Calculated properties

Formula & Space group & Method & ΔH$_f$ [eV atom⁻¹] & measured \\
\hline
Ba2SmInTe5 & Cmc21 & r2SCAN+rVV10 & -1.58 & - \\
FeIrP & F$\bar{4}$3m, No. 216 & r²SCAN & -0.30 & - \\
Sn$_3$As$_4$ & C2/m, No. 12 & r2SCAN+rVV10 & -0.01 & - \\
TiNbWAl & P4mm, No. 99 & r²SCAN & -0.25 & - \\
BaPdIrO6 & P312 & r²SCAN & -1.25 & - \\
Rb$_2$TlGaF$_6$ & Fm$\bar{3}$m, No. 225 & r²SCAN & -2.80 & - \\
Y$_2$Bi & Pnma, No. 62 & r2SCAN+rVV10 & -0.74 & - \\
Y$_2$AgGa$_2$ & P4/mbm, No. 127 & r²SCAN & -0.60 & - \\
LaYTe$_3$ & Pnma, No. 62 & r2SCAN+rVV10 & -1.77 & - \\
Au$_6$ZnSb & P4/mmm, No. 123 & r²SCAN & 0.01 & - \\
Hf$_2$CSb & P6$_3$/mmc, No. 194 & r²SCAN & -0.83 & - \\
AcPS & Pnma, No. 62 & r2SCAN+rVV10 & -1.91 & - \\
Nb2Co5ZnB2 & P4/mbm & r²SCAN & -0.30 & - \\
ordered YTe$_{0.25}$Se$_{0.25}$S$_{0.5}$ & P2/m & r²SCAN & -2.02 & - \\
cubic F6Hg2TlU & Fm-3m & r2SCAN+U & -2.62 & - \\
Ni$_3$SiB & C2/m, No. 12 & r²SCAN & -0.36 & - \\
CsRb$_2$AgS$_2$ & Pnnm, No. 58 & r2SCAN+rVV10 & -1.04 & - \\
Rh2O3(II)-type Al$_2$O$_3$ & - & r²SCAN & -3.21 & Al2O3 (corundum (α), R-3c): formation enthalpy = -399.09 kcal/mol (298 K) \\
CrGePO & P4/nmm, No. 129 & r²SCAN & -0.68 & - \\
CuInCrTe$_3$ & P2$_1$/m, No. 11 & r2SCAN+rVV10 & -0.28 & - \\
K$_2$SrCl$_4$ & Pbam, No. 55 & r2SCAN+rVV10 & -2.56 & - \\
K$_2$YScS$_4$ & P2/m, No. 10 & r²SCAN & -2.10 & - \\
K$_2$CrNpSe$_4$ & P2/m, No. 10 & r2SCAN+rVV10 & -1.40 & - \\
Ce$_2$NiBi$_4$ & P$\bar{4}$m2, No. 115 & r2SCAN+rVV10 & -0.68 & - \\
Y$_2$Pt$_4$Ga$_5$ & Fmmm, No. 69 & r²SCAN & -0.92 & - \\
CsTl$_2$SeF & P2$_1$/m, No. 11 & r2SCAN+rVV10 & -1.37 & - \\
orthorhombic LiPb2S5U & Cmc21 & r2SCAN+rVV10 & -1.15 & - \\
L21 Fe$_2$NbAl & - & r²SCAN & -0.22 & - \\
Tl$_3$CeY$_3$Se$_8$ & R$\bar{3}$m, No. 166 & r2SCAN+rVV10 & -1.63 & - \\
HfRuPtAl & I$\bar{4}$m2, No. 119 & r²SCAN & -0.97 & - \\
NaMnInCl6 & P42nm & r2SCAN+U+rVV10 & -1.60 & - \\
Y$_3$Rh$_2$Cu & P$\bar{3}$m1, No. 164 & r²SCAN & -0.66 & - \\